1. ZrPtS4 [C2/m], uniaxially strained by -1.6% along [001]: PET-OMAD-S+D3(BJ) (machine-learned potential) volume 18.5 Å³/atom
2. FeCo2NiB4 [Pm], +2% uniaxial strain along [010], other dimensions held: DFT (PBEsol) (remark: doubtful) density of states within about 0.2 eV of the Fermi level 0.201 states/eV per atom